First-principles data

Compound & Space group & System & Theory & Remark & Result \\
\hline
cubic gallium arsenide (GaAs) & F-43m, no. 216 & substitutional Cu on the Ga site at the As-core undissociated 60° dislocation, Burgers vector 1/2⟨110⟩, line along ⟨110⟩, glide plane (111), core structure: glide set, with a 5/7 ring and a single period, one defect per 16.0 Å of line & r²SCAN & not checked against measurements & 0/-2 charge-state transition energy at the dislocation core, referenced to the bulk valence band edge 0.65 eV; ε(+1/0) − E_VBM in the bulk 0.01 eV; ε(0/-1) − E_VBM in the bulk 0.12 eV; ε(-1/-2) − E_VBM in the bulk 0.40 eV \\
Si & Fd-3m & As on Si's site at the 90° Shockley partial, Burgers vector 1/6⟨112⟩, line along ⟨110⟩, glide plane (111), core structure: glide set, with the single-period reconstruction, one defect per 15.4 Å of line & r²SCAN & not checked against measurements & +1/0 charge-state transition energy at the dislocation core, referenced to the bulk valence band edge 0.37 eV \\
hexagonal silicon carbide (SiC) & P63mc, no. 186 & Cu substituting for Si at an a-type threading edge dislocation (TED), 4H, Burgers vector b = 1/3⟨11-20⟩, dislocation line ∥ [0001], (1-100) glide plane, most stable core found, one defect every 10.1 Å along the dislocation & HSE06 on r2SCAN geometries & not checked against measurements & ε(-2/-3) − E_VBM in the bulk 2.74 eV \\